Simulation summary

formula, symmetry, case, theory, remark, result
LuRu2Si2, I4/mmm, on the lattice of LaRu2Si2, DFT-PBEsol, -, mean distance to the nearest neighbour 2.561 Å; mean distance from the Lu site to its 18 nearest neighbours 3.282 Å
orthorhombic MoW2RuC4, No. 25, constrained to the TaW2MoC4 lattice, DFT-PBEsol, -, mean distance to the nearest neighbour 2.192 Å; mean distance from the Ru site to its 6 nearest neighbours 2.217 Å
MgZn2O3, I-4m2, "+2% biaxial strain in the (100) plane, other dimensions held", DFT-PBEsol, -, mean distance to the nearest neighbour 1.997 Å; shortest distance from Zn to its first shell of neighbours 2.000 Å; longest distance from Zn to its first shell of neighbours 2.008 Å
cubic ScAs (scandium monoarsenide), No. 225, constrained to the ScS lattice, DFT-PBEsol, -, mean distance to the nearest neighbour 2.576 Å; mean distance from the As site to its 6 nearest neighbours 2.576 Å
cubic LiAl (lithium aluminide), No. 227, constrained to the LiZn lattice, DFT-PBEsol, -, mean distance to the nearest neighbour 2.622 Å; mean distance from the Al site to its 8 nearest neighbours 2.622 Å
B2 OsTi, No. 221, constrained to the TiMo lattice, DFT-PBEsol, -, mean distance to the nearest neighbour 2.706 Å; mean distance from the Os site to its 8 nearest neighbours 2.706 Å
WGeC2, P3m1, on the lattice of WSiC2, DFT (r2SCAN), -, mean distance to the nearest neighbour 1.951 Å; mean distance from the Ge site to its 4 nearest neighbours 1.927 Å
trigonal AlInPSb, No. 156, constrained to the InAlAsSb lattice, DFT-PBEsol, -, mean distance to the nearest neighbour 2.532 Å; mean distance from the P site to its 4 nearest neighbours 2.576 Å
CdZnSSe, R3m, on the lattice of HgZnSSe, DFT-PBEsol, -, mean distance to the nearest neighbour 2.450 Å; mean distance from the Cd site to its 4 nearest neighbours 2.570 Å
Cu3Au-type Cu3Pt, -, "(111) plane strained biaxially by +1.5%, remaining dimensions unchanged", DFT-PBEsol, -, mean distance to the nearest neighbour 2.606 Å; shortest distance from Cu to its first shell of neighbours 2.606 Å; longest distance from Cu to its first shell of neighbours 2.632 Å
GaBO3, R-3c, on the lattice of LuBO3, DFT-PBEsol, -, mean distance to the nearest neighbour 1.578 Å; mean distance from the Ga site to its 6 nearest neighbours 2.213 Å
YAuGe, P63mc, on the lattice of LuAuGe, DFT-PBEsol, -, mean distance to the nearest neighbour 2.701 Å; mean distance from the Y site to its 14 nearest neighbours 3.148 Å
beta-trilithium nitride, -, "+3% [1-100] uniaxial strain, lateral dimensions fixed", DFT-PBEsol, -, mean distance to the nearest neighbour 2.042 Å; shortest distance from N to its first shell of neighbours 2.038 Å; longest distance from N to its first shell of neighbours 2.416 Å
ε-titanium(II) hydride, No. 139, +1.12% shear deformation between [001] and [110], DFT-PBEsol, -, mean distance to the nearest neighbour 1.893 Å; shortest distance from Ti to its first shell of neighbours 1.893 Å; longest distance from Ti to its first shell of neighbours 1.898 Å
YSn3, Pm-3m, on the lattice of YIn3, DFT-PBEsol, -, mean distance to the nearest neighbour 3.228 Å; mean distance from the Sn site to its 12 nearest neighbours 3.228 Å
tetragonal MoAl2, No. 140, constrained to the Al2Cu lattice, DFT-PBEsol, -, mean distance to the nearest neighbour 2.510 Å; mean distance from the Mo site to its 10 nearest neighbours 2.529 Å
tetragonal AlNiRuMo, No. 99, constrained to the TaRuNiAl lattice, DFT-PBEsol, -, mean distance to the nearest neighbour 2.570 Å; mean distance from the Mo site to its 14 nearest neighbours 2.817 Å
monoclinic TiO2 (titanium(IV) oxide), No. 14, constrained to the ZrO2 lattice, DFT-PBEsol, "doubtful: a control may not isolate what it is meant to, or may not be quite as described", mean distance to the nearest neighbour 1.853 Å; mean distance from the Ti site to its 7 nearest neighbours 2.188 Å
trigonal GeSSe, No. 156, "-1.5% [0001] uniaxial strain, lateral dimensions fixed", r²SCAN+D3(BJ), -, mean distance to the nearest neighbour 2.464 Å; shortest distance from Se to its first shell of neighbours 2.516 Å; longest distance from Se to its first shell of neighbours 2.516 Å
tetragonal B3N2As, No. 119, "-3% [100] uniaxial strain, lateral dimensions fixed", DFT-PBEsol, -, mean distance to the nearest neighbour 1.670 Å; shortest distance from As to its first shell of neighbours 1.936 Å; longest distance from As to its first shell of neighbours 1.952 Å
cubic AlIrAgTi, No. 216, constrained to the TiRuIrAl lattice, DFT-PBEsol, -, mean distance to the nearest neighbour 2.614 Å; mean distance from the Ag site to its 8 nearest neighbours 2.614 Å
rhombohedral CuInO2 (copper indium oxide), No. 166, constrained to the CuRhO2 lattice, DFT-PBEsol, -, mean distance to the nearest neighbour 1.829 Å; mean distance from the In site to its 6 nearest neighbours 2.075 Å
tetragonal NbTaTi2C4, No. 123, constrained to the Hf2TaNbC4 lattice, DFT-PBEsol, -, mean distance to the nearest neighbour 2.242 Å; mean distance from the Ti site to its 6 nearest neighbours 2.260 Å
infinite-layer CuCaO2, -, "(100) plane strained biaxially by +2%, remaining dimensions unchanged", DFT-PBEsol, -, mean distance to the nearest neighbour 2.065 Å; shortest distance from O to its first shell of neighbours 1.909 Å; longest distance from O to its first shell of neighbours 1.947 Å